Simulation summary

Q: What does HSE06 on r2SCAN geometries give for an O atom (bonded to 3 Ga; 2.58 Å from the defect) at an O vacancy holding one H (charge -1; as H on metal; the missing O was bonded to 4 Ga; nearest metals Ga at 1.9 Å, Ga at 2.1 Å, Ga at 2.2 Å, Ga at 2.3 Å and Ga at 3.2 Å) in amorphous Ga2O3 (remark: such values missed their lab check; a learned potential made the glass; metals trap two of the electrons, and in HSE06 such forms are almost never as stable as charge +1)?
A: The ¹⁷O C_Q is 5.33 MHz.

Q: What does CCSD(T)//ωB97X-D3(BJ) give for the gas-phase ion-pair formation e⁻ + AlCl3(OH2) → AlCl3⁻ + H2O⁺ + e⁻ (remark: not checked against measurements)?
A: The thermodynamic energy threshold E_thr at 0 K is 12.33 eV.